DFT results

With DFT (PBEsol), we obtain for RbCd3ZnPAs2 [#25] a lowest zone-center optical phonon frequency (negative if imaginary) of -112.7 cm-1.
Calculations on BeZn3Se2Te2 [#25] with DFT (PBEsol) yield a formation energy of -0.51 eV per atom.
Calculations on Bi2SSe2 [R-3m] with HSE06+D3 yield a calculated Eg (direct) of 0.903 eV.
Calculations on LiSn2I5 [C2] (+2% uniaxial strain along [100]) with DFT (PBEsol) yield a strain energy Es of 0.785 meV atom⁻¹ and a uniaxial tensile stress (negative in compression) of 0.325 GPa.
With DFT-LDA, we obtain for Y6Pd2LiHg3 [#107] a density of states within about 0.4 eV of the Fermi energy of 0.768 states/eV per atom.
Calculations on Co2PtNiAlSi [#24] (-1.5% biaxial strain in the (100) plane) with hybrid DFT (HSE06) yield a V/N of 13.0 Å³/atom.
With PET-OMat-S (machine-learned potential), we obtain for RbBrF6 [#166] (+3% biaxial strain in the (10-10) plane) a strain energy Es of 2.179 meV atom⁻¹ and a mean in-plane stress σ∥ (positive = tensile) of 0.639 GPa.
Calculations on Tl2Ga2Se3Te [#160] with SevenNet-l3i5+D3(BJ) (machine-learned potential) yield a V/N of 30.7 Å³/atom.
Calculations on IrPt [#166] with DFT (r2SCAN) yield a basal-plane ρλ of 4.478 10⁻¹⁶ Ω m² and an out-of-plane (c-axis) ρλ product of 3.984 10⁻¹⁶ Ω m².
With DFT (PBEsol), we obtain for Hf4CuGa [#97] (on the lattice of Ta4CuGa) a lowest zone-center optical phonon frequency (negative if imaginary) of 67.54 cm-1.
Calculations on YTaGa [#129] with DFT (r2SCAN) yield a room-temperature resistivity of 24.8 uOhm cm.
With r2SCAN+SOC, we obtain for WMoRu3Ag3 [#38] a formation energy of 0.44 eV per atom.